## H-terminated Si(100)-(2×1), one H per surface dimer atom, reaction Mo(NtBu)2(NMe2)2 → MoC12H30N4(H)* (in which the surface's Si-H bond parts, with what it took from the surface in brackets; Mo(NtBu)2(NMe2)2 = bis(tert-butylimido)bis(dimethylamido)molybdenum), 2.36 nm² cell
optB88-vdW//r2SCAN+rVV10 results
remark: not checked against measurements
ΔE_rxn (separated reactants → adsorbed products): -0.61 eV

## bare W(110) slab, reaction AlEt3 → C6H14Al* + H* (by C-H scission; AlEt3 = triethylaluminium) at a full inhibitor layer of aniline (bound by aniline → C6H6N* + ½ H2; 2.7 per nm²), 1.48 nm² cell
rev-vdW-DF2//r2SCAN+rVV10 results
remark: not checked against measurements; the inhibitors move aside, over an unknown barrier
ΔE_rxn (separated reactants → adsorbed products): -0.66 eV

## amorphous HfO₂ surface bearing 6.7 OH groups per nm², reaction O-H* + Hf(NO3)4 → O-Hf(NO3)3* + HNO3 at a full inhibitor layer of acetylacetone (enol) (bound by Hacac + OH* → C5H7O2* + H2O; 3.3 per nm²), 1.19 nm² cell
optB88-vdW//r2SCAN+rVV10 results
remark: not checked against measurements; one patch of a glass that a learned potential made; the inhibitors move aside, over an unknown barrier
ΔE_rxn (separated reactants → adsorbed products): -0.39 eV
ΔE, separated reactants → separated products: 0.48 eV

## amorphous SiO2 with 4.1 OH per nm², carrying the product of O-H* + Ru(EtCp)(NC4H4) → O-Ru(EtCp)* + pyrrole, reaction Ru(EtCp)* + H2 → RuH(EtCp)* + H* (with that H on an atom that held the fragment), 1.45 nm² cell
HSE06-D3(BJ)//r2SCAN+rVV10 results
remark: not checked against measurements; one patch of a glass that a learned potential made; the precursor's own reaction is doubtful; the slab has a lower form
ΔE_rxn (separated reactants → adsorbed products): 0.40 eV

## clean TiN(100) surface, reaction MoO2Cl2 → MoO2Cl* + Cl* at a full inhibitor layer of octylphosphonic acid (bound by OctPO3H2 → PC8H18O3* + ½ H2; 5.0 per nm²), less one molecule per cell,, 1.78 nm² cell
optB88-vdW//r2SCAN+rVV10 results
remark: not checked against measurements; its electronic state is in doubt
ΔE_rxn (separated reactants → adsorbed products): 0.05 eV

## bare Pt(111) slab, reaction [C4H9O3P]H* + Hf(NMe2)4 → [C4H9O3P]Hf(NMe2)3* + HNMe2 (Hf(NMe2)4 = tetrakis(dimethylamido)hafnium) at a full inhibitor layer of butylphosphonic acid (bound by BuPO3H2 → PC4H10O3* + ½ H2; 4.8 per nm²), less one molecule per cell,, 1.67 nm² cell
rev-vdW-DF2//r2SCAN+rVV10 results
remark: not checked against measurements; the reference layer relaxed to a lower form
ΔE_rxn (separated reactants → adsorbed products): -2.57 eV
ΔE, separated reactants → separated products: -1.53 eV

## Mo native oxide, modeled as a-MoO₃ with 4.1 OH/nm², reaction O-H* + Ru(EtCp)2 → O-Ru(EtCp)* + EtCpH (Ru(EtCp)2 = bis(ethylcyclopentadienyl)ruthenium) at a full inhibitor layer of butylphosphonic acid (bound by BuPO3H2 + OH* → PC4H10O3* + H2O; 3.4 per nm²), less one molecule per cell,, 1.46 nm² cell
optB88-vdW//r2SCAN+rVV10 results
remark: not checked against measurements; a spectator ligand has slipped on or left its metal; a structure isn't fully relaxed; one patch of a glass that a learned potential made; the reference layer relaxed to a lower form
ΔE_rxn (separated reactants → adsorbed products): 0.74 eV

## bare cubic TaN(100), distorted, reaction MoO2(acac)2 → C10H13MoO6* + H* (by C-H scission, on the surface's metal atoms; MoO2(acac)2 = bis(acetylacetonato)dioxomolybdenum), 1.54 nm² cell
rev-vdW-DF2//r2SCAN+rVV10 results
remark: not checked against measurements; a structure isn't fully relaxed; its electronic state is in doubt; other bonds change too; the ideal slab's distortion is peculiar to this cell
ΔE_rxn (separated reactants → adsorbed products): -6.94 eV

## bare Cu(100), reaction C5H14NSi* → CH2* + C4H12NSi* at a full inhibitor layer of (dimethylamino)trimethylsilane (bound by SiMe3(NMe2) → SiC5H14N* + ½ H2; 2.0 per nm²), 1.01 nm² cell
r2SCAN+rVV10 results
remark: this method missed its lab check on layers' densities and losses; the products may lie far above their lowest places
reaction energy excluding product desorption: 0.93 eV

## bare Ru(0001), reaction HfCl4 → HfCl3* + Cl* at a full inhibitor layer of (dimethylamino)dimethyl(octyl)silane (bound by SiMe2(nOct)(NMe2) → SiC12H28N* + ½ H2; 1.9 per nm²), less one molecule per cell,, 1.57 nm² cell
rev-vdW-DF2//r2SCAN+rVV10 results
remark: not checked against measurements; the inhibitors move aside, over an unknown barrier; the reference layer relaxed to a lower form
ΔE_rxn (separated reactants → adsorbed products): -2.38 eV

## bare Mo(110) slab, reaction MoO2Cl2 → MoO2Cl* + Cl* at a full inhibitor layer of phenylphosphonic acid (bound by PhPO3H2 → PC6H6O3* + ½ H2; 2.0 per nm²), 1.54 nm² cell
optB88-vdW//r2SCAN+rVV10 results
remark: not checked against measurements; other bonds change too
ΔE_rxn (separated reactants → adsorbed products): -1.57 eV

## amorphous WO₃ with 4.1 × 10¹⁴ OH/cm² (model of W native oxide), reaction O-H* + MoCl5 → O-MoCl4* + HCl at a full inhibitor layer of 3-hexyne (bound by hexyne + H* → C6H11*; 2.7 per nm²), less one molecule per cell,, 1.46 nm² cell
HSE06-D3(BJ)//r2SCAN+rVV10 results
remark: not checked against measurements; one patch of a glass that a learned potential made
ΔE, separated reactants → separated products: 0.27 eV

## hydroxylated wurtzite ZnO(0001) (5.6 bridging OH/nm²), reaction Ru(tmm)(CO)3 → RuC7H6O3* (in which the surface's O-H bond parts; Ru(tmm)(CO)3 = tricarbonyl(trimethylenemethane)ruthenium) at a full inhibitor layer of (dimethylamino)trimethylsilane (bound by SiMe3(NMe2) + H* → SiC3H9* + C2H7N; 2.8 per nm²), less one molecule per cell,, 1.44 nm² cell
optB88-vdW//r2SCAN+rVV10 results
remark: not checked against measurements; other bonds change too; the polar slab has an unscreened field
ΔE_rxn (separated reactants → adsorbed products): -1.23 eV

## wurtzite CoO(0001) with 5.7 bridging OH per nm² (a model of native cobalt oxide), reaction O-H* + MoO2Br2 → O-MoO2Br* + HBr, 1.40 nm² cell
HSE06-D3(BJ)//r2SCAN+rVV10 results
remark: not checked against measurements; other bonds change too
ΔE, separated reactants → separated products: -0.95 eV

## H-terminated Si₀.₅Ge₀.₅(100)-(2×1) (one H per dimer atom), reaction Ge-H* + Ru(EtCp)2 → Ge-Ru(EtCp)* + EtCpH (Ru(EtCp)2 = bis(ethylcyclopentadienyl)ruthenium), 1.22 nm² cell
r2SCAN+rVV10 results
remark: not checked against measurements; one random arrangement of the alloy
ΔE_rxn (separated reactants → adsorbed products): 0.37 eV
ΔE, separated reactants → separated products: 1.80 eV
ΔE_rxn (separated reactants → separated products, surface annealed): 1.69 eV
reaction energy for desorption of the gaseous product: 1.43 eV